First-principles data

Crystal & System & Theory & Remark & Result \\
\hline
bare rutile SnO2(110) & ordered monolayer of the carboxylic acid C7H6O2 (R-COOH → RCOO* + H*, R = phenyl, H* on a surface anion) & optB88-vdW on rev-vdW-DF2 geometries & this kind of calculation missed its lab check; sensitive to the slab's thickness & surface coverage that minimizes the energy per molecule (out of 2.33, 3.11 and 4.66) 2.33 molecules/nm² \\
bare (001)-oriented monoclinic ZrO$_2$ surface & ordered monolayer of the amine C18H39N (R-NH2 → RNH2*, R = octadecyl) & BEEF-vdW on rev-vdW-DF2 geometries & this kind of calculation missed its lab check; at one density or more, includes a rearrangement of the surface & surface coverage giving the lowest energy per molecule, out of 2.48 and 3.73 2.48 molecules/nm² \\
bare Rh(111) surface & ordered monolayer of the carboxylic acid C13H10O2 (R-COOH → RCOO* + ½ H2, R = biphenyl-4-yl) & r2SCAN+rVV10 on rev-vdW-DF2 geometries & this kind of calculation missed its lab check & surface coverage that minimizes the energy per molecule (out of 3.22, 4.02 and 4.6) 4.60 molecules/nm² \\
unmodified GaN (10-10) surface & ordered monolayer of the phosphonic acid C11H23O3P (R-PO(OH)2 → RPO3H* + H*, R = undec-10-enyl, H* on a surface anion) & optB88-vdW on rev-vdW-DF2 geometries & this kind of calculation missed its lab check; at one density or more, protons moved, so the layer isn't quite the equation's product & surface coverage that minimizes the energy per molecule (out of 2.43, 3.04 and 4.06) 2.43 molecules/nm² \\
bare tetragonal SrTiO3(001), TiO2-ended & ordered monolayer of the amine C6H7N (R-NH2 → RNH2*, R = phenyl) & r2SCAN+rVV10 on rev-vdW-DF2 geometries & this kind of calculation missed its lab check; at one density or more, not every molecule is bonded to the surface & surface coverage that minimizes the energy per molecule (out of 2.2, 3.3 and 4.95) 3.30 molecules/nm² \\
bare hex-La$_2$O$_3$(0001) & ordered monolayer of the phosphonic acid C6H7O3P (R-PO(OH)2 → RPO3H* + H*, R = phenyl, H* on a surface anion) & optB88-vdW on rev-vdW-DF2 geometries & this kind of calculation missed its lab check; at one density or more, protons moved, so the layer isn't quite the equation's product; at one density or more, includes a rearrangement of the surface & surface coverage that minimizes the energy per molecule (out of 2.99, 3.74 and 4.99) 2.99 molecules/nm² \\
bare Cu(110) & ordered monolayer of the amine C4H11N (R-NH2 → RNH2*, R = butyl) & BEEF-vdW on rev-vdW-DF2 geometries & this kind of calculation missed its lab check & surface coverage that minimizes the energy per molecule (out of 3.72, 4.46 and 5.58) 3.72 molecules/nm² \\